DFT results

## tetragonal ordered Hf0.75Zr0.25C (I4/mmm)
DFT (PBEsol) results
resistivity from phonons at 300 K (in the basal plane): 14.97 μΩ cm
resistivity from phonons at 300 K (along c): 14.60 μΩ cm
electron-phonon coupling constant λ: 0.177
electrons' mean free path at 300 K: 22.62 nm

## CaY3 (P-6m2)
DFT (PBEsol) results
remark: doubtful
resistivity from phonons at 300 K (in the basal plane): 146.3 μΩ cm
resistivity from phonons at 300 K (along c): 158.1 μΩ cm
electron-phonon coupling constant λ: 0.584
electrons' mean free path at 300 K: 1.556 nm

## CaPtIn5 (P4/mmm)
r2SCAN meta-GGA results
resistivity from phonons at 300 K (in the basal plane): 13.46 μΩ cm
resistivity from phonons at 300 K (along c): 17.05 μΩ cm
electron-phonon coupling constant λ: 0.385
electrons' mean free path at 300 K: 11.60 nm

## tetragonal ordered Ba0.5Sr0.5TaO3 (P4/mmm)
r2SCAN meta-GGA results
resistivity from phonons at 300 K (in the basal plane): 9.955 μΩ cm
resistivity from phonons at 300 K (along c): 9.839 μΩ cm
electron-phonon coupling constant λ: 0.236
electrons' mean free path at 300 K: 15.51 nm

## Ta3TiMo2 (P4/mmm)
r2SCAN meta-GGA results
resistivity from phonons at 300 K (in the basal plane): 22.16 μΩ cm
resistivity from phonons at 300 K (along c): 53.78 μΩ cm
electron-phonon coupling constant λ: 0.919
electrons' mean free path at 300 K: 3.430 nm

## trigonal PdRh2 (P-3m1)
DFT (PBEsol) results
resistivity from phonons at 300 K (in the basal plane): 7.642 μΩ cm
resistivity from phonons at 300 K (along c): 8.872 μΩ cm
electron-phonon coupling constant λ: 0.389
electrons' mean free path at 300 K: 5.956 nm

## tetragonal SrMgPt2Sn (I-4m2)
r2SCAN meta-GGA results
resistivity from phonons at 300 K (in the basal plane): 13.09 μΩ cm
resistivity from phonons at 300 K (along c): 17.84 μΩ cm
electron-phonon coupling constant λ: 0.344
electrons' mean free path at 300 K: 10.12 nm

## tetragonal WAg (P4/nmm)
DFT (PBEsol) results
resistivity from phonons at 300 K (in the basal plane): 14.39 μΩ cm
resistivity from phonons at 300 K (along c): 24.44 μΩ cm
electron-phonon coupling constant λ: 0.255
electrons' mean free path at 300 K: 9.829 nm

## tetragonal VSiSb (P4/nmm), at the lattice parameters of NbSiSb
r2SCAN meta-GGA results
remark: doubtful
resistivity from phonons at 300 K (in the basal plane): 33.09 μΩ cm
resistivity from phonons at 300 K (along c): 60.70 μΩ cm
electron-phonon coupling constant λ: 0.087
electrons' mean free path at 300 K: 15.39 nm

## L10 PtCd
DFT (PBEsol) results
resistivity from phonons at 300 K (in the basal plane): 4.358 μΩ cm
resistivity from phonons at 300 K (along c): 2.570 μΩ cm
electron-phonon coupling constant λ: 0.155
electrons' mean free path at 300 K: 32.59 nm

## rhombohedral Sc2AuAl3 (R-3m)
r2SCAN meta-GGA results
resistivity from phonons at 300 K (in the basal plane): 22.54 μΩ cm
resistivity from phonons at 300 K (along c): 14.63 μΩ cm
electron-phonon coupling constant λ: 0.381
electrons' mean free path at 300 K: 5.816 nm

## AuInGe2O6 (R3)
DFT (PBEsol) results
remark: doubtful
resistivity from phonons at 300 K (in the basal plane): 56.87 μΩ cm
resistivity from phonons at 300 K (along c): 60.32 μΩ cm
electron-phonon coupling constant λ: 0.550
electrons' mean free path at 300 K: 38.86 nm

## YRh4P3 (P4/mmm)
r2SCAN meta-GGA results
resistivity from phonons at 300 K (in the basal plane): 31.33 μΩ cm
resistivity from phonons at 300 K (along c): 24.70 μΩ cm
electron-phonon coupling constant λ: 0.332
electrons' mean free path at 300 K: 7.472 nm

## ScRhAu2 (P4/mmm)
r2SCAN meta-GGA results
resistivity from phonons at 300 K (in the basal plane): 13.19 μΩ cm
resistivity from phonons at 300 K (along c): 28.05 μΩ cm
electron-phonon coupling constant λ: 0.157
electrons' mean free path at 300 K: 35.26 nm

## trigonal BaSrZn2SiGa (P3m1), at the lattice parameters of BaSrZn2SiSn
r2SCAN meta-GGA results
resistivity from phonons at 300 K (in the basal plane): 56.21 μΩ cm
resistivity from phonons at 300 K (along c): 260.6 μΩ cm
electron-phonon coupling constant λ: 0.459
electrons' mean free path at 300 K: 3.644 nm

## trigonal Hf2Ta2CN3 (P3m1), at the lattice parameters of Hf2Zr2CN3
r2SCAN meta-GGA results
resistivity from phonons at 300 K (in the basal plane): 281.5 μΩ cm
resistivity from phonons at 300 K (along c): 43.44 μΩ cm
electron-phonon coupling constant λ: 1.285
electrons' mean free path at 300 K: 1.800 nm